Simulation summary

At the PBEsol on HSE06 geometries level, a complex of the Fe interstitial and a substitutional B impurity in Si (charge 0, spin 3/2, about C3v symmetry, nucleus: Si with 4 Si at 2.35 to 2.36 Å, 4.62 Å from the atom with the most spin, mean of 3 alike) (remark: the isotropic part lacks core polarization) shows a ²⁹Si a_iso of -4.13 MHz and an anisotropic HF interaction constant b for ²⁹Si (defined by A∥ = a + 2b) of -0.76 MHz.